Calculated properties

[DFT-PBE] Mn-Fe-Pd-Ni compound MnFePdNi5 (space group Amm2), -1.5% biaxial strain parallel to (001): net spin moment = 1.22 μB per atom